Calculated properties

Q: What does HSE06-D3(BJ)//r2SCAN+rVV10 give for the etch step *NH + HBr(g) → Br (on 1 Si) + *NH-H (HBr splitting its H-Br bond; once the site has reacted with 1 HBr) on clean (10-10)-oriented β-Si3N4 surface (supercell cross-section 1.32 nm²)?
A: The calculated E_g of the thin slab before reaction, surface states included is 2.95 eV, the highest occupied level of the slab relative to the vacuum level before reaction is -5.80 eV, the energy of the lowest unoccupied state of the initial slab, referenced to vacuum is -2.85 eV and the calculated E_g of the thin slab at the TS, surface states included is 2.88 eV.

Task: estimate the HSE06 result for Fe on Al's site in α-Al2O3 [R-3c] (net spin 4 μB at charge +1 and 5 μB at charge 0, in a metastable form at charge +1) (remark: such values missed their lab check).
Answer: PL FWHM (0 K, electron capture, initial charge +1) 0.79 eV

Q: What does ωB97M-V/C-PCM//B3LYP-D4 give for the aqueous cleavage of the Si-F bond of Si(SiH3)3-F (a cluster model of silicon after a halogen's etch) by HO2⁻ (keeping its O-O bond) (3 additional explicit water molecules, 1 M etchant, associative mechanism) (remark: this method missed its lab check)?
A: The activation free energy at 25 °C (largest rise from the reactants or any earlier minimum, on or off the pathway) is 47.6 kJ mol⁻¹ and the log₁₀(k_TST/s⁻¹) per bond (25 °C, [etchant] = 1 M) is 4.4.

Q: What does optB88-vdW//rev-vdW-DF2 give for cleavage of fluorine from surface-bound SiF2CH3, with SiFCH3 and F both staying adsorbed, on CoSi2(111) terminated by silicon (remark: not checked against measurements)?
A: The reaction energy E_rxn, non-interacting separate adsorbates is 0.36 eV.

Task: estimate the r2SCAN (VASP) result for Si-site Bi at the (111) ESF in silicon [Fd-3m] (net charge 0, dopant plus its carrier, as at high doping levels).
Answer: V_rel (far from the fault) 13.4 Å3

Task: estimate the RPBE//rev-vdW-DF2 result for F* on Mo(321) with 10.8 pre-adsorbed F* per nm² (cell cross-section 1.11 nm^2) (remark: the same calculation in rev-vdW-DF2 missed its lab check on clean surfaces).
Answer: E_ads (negative if bound) -3.91 eV and ΔΔE_ads vs. clean surface (positive = weaker binding) 1.44 eV

Q: What does PBE0-D3(BJ)/SMD//B3LYP-D4 with no outer waters and a literature proton hydration energy give for H⁺ release from C2HF3O2 forming C2F3O2⁻ in aqueous medium (ligand, in any protonation state: trifluoroacetate) (remark: the same calculation in ωB97M-V/SMD missed its lab check; the method's mean absolute error on like measurements is 3.8 log units)?
A: The acid dissociation exponent at 25 °C is -0.5.

Q: What does r2SCAN+rVV10 give for TaCl5 on 1L h-BN, free-standing (undissociated, 0.74 molecules/nm²) (remark: not checked against measurements)?
A: The adsorption energy E_ads (negative = exothermic) is -0.46 eV.

Task: estimate the r2SCAN on r2SCAN+rVV10 geometries result for a surface Cu atom (bonded to 9 Cu, and to S of the adsorbate; level with the adsorbate-free surface's top heavy atom; one of 2 alike) beside reacted SOCl2 (split into OS (on Cu) and 2 × Cl (on Cu)) on bare Cu(111) (coverage 1.14 per nm²) (remark: other products may be lower).
Answer: ground-state q_Bader(Cu) 0.10 e, Bader charge of Cu with the core hole (hole charge included) 0.59 e and difference between the highest and lowest initial-state Cu 2p3/2 shifts of like atoms 0.07 eV

Q: What does r2SCAN+rVV10 give for one Cl atom on the otherwise adsorbate-free, distorted (100) surface of cubic TaN (remark: not checked against measurements; the program warned about an electronic state; the slab's magnetism may be an artefact; a soft, vacancy-free slab, unlike the real crystal)?
A: The energy of adsorption from the free atom (negative for stable adsorption) is -4.562 eV.

Task: estimate the optB88-vdW on rev-vdW-DF2 geometries result for an ordered monolayer of the thiol C10H5F17S (R-SH → RS* + ½ H2, R = 1H,1H,2H,2H-perfluorodecyl) on bare Ag(111) (2.78 molecules per nm², 1 per cell) (remark: not checked against measurements; without the metal adatoms that real thiolates bind).
Answer: energy of reaction per attached molecule starting from the unfunctionalised substrate and the gas (negative if downhill) -1.87 eV

Q: What does r2SCAN on r2SCAN+rVV10 geometries give for Ta on the Ti site at the 180° ferroelectric domain wall on the (100) plane in tetragonal PbTiO3 (strained to match SrTiO3 in a and b, defect carrying charge +1 at (0.5, 0.5, 0.5) in units of the non-polar parent's lattice vectors, sheet density of one defect per 65 Å² of wall, wall translated with a flat profile) (remark: not checked against measurements)?
A: The intrinsic domain-wall motion barrier (no defect) for the same wall area is 0.331 eV.

Task: estimate the LDA on r2SCAN+rVV10 geometries result for an isolated slab with 2 metal-atom layers built from bulk ferroelectric Pca21 ZrO2 in the (111) orientation (polar axis [001], adsorbed species: OH⁻ (positive face) and H⁺ (negative face), 1 each per 46 Å²) (remark: not checked against measurements).
Answer: E_surf (mean of both faces, relative to the crystal and free H2O at 0 K) 1.10 J m-2, energy with respect to the bulk monoclinic (P21/c) phase and isolated H2O at 0 K 824.9 meV per cation, parent-crystal ΔE vs. bulk monoclinic (P21/c) 40.1 meV per cation and ΔE per surface charge pair added by H2O uptake, vs. the bare slab (negative if favorable) -1.768 eV

Q: What does scalar-relativistic r2SCAN give for a two-atom system of uncharged Xe and Pb in free space (most stable electronic state found, E = 0 for the dissociated atoms) (remark: not checked against measurements; lacks spin-orbit coupling, which matters here)?
A: The interaction energy at a separation of 3.25 Å is -0.122 eV.

Q: What does r2SCAN+rVV10//rev-vdW-DF2 give for the reaction Ru(CH2CHCHCH2)(PhEt)* → Ru(CH2CHCCH2)(PhEt)* + H* on Ru(10-15) (PhEt: ethylbenzene) (remark: this method puts whole depositions too far uphill)?
A: The reaction energy E_rxn, non-interacting separate adsorbates is -1.62 eV.

Q: What does rev-vdW-DF2 give for an adlayer of CH3C on Mo/N-terminated β-Mo2N(001) (1.08 nm² cell)?
A: The work function Φ at 7.4 nm⁻² is 3.09 eV, the average net Bader charge on each adsorbate at 7.4 nm^-2 is -0.75 e, the work function Φ at 8.3 nm⁻² is 2.91 eV, the average net Bader charge on each adsorbate at 8.3 nm^-2 is -0.68 e, the work function Φ at 9.3 nm⁻² is 2.89 eV and the average net Bader charge on each adsorbate at 9.3 nm^-2 is -0.61 e.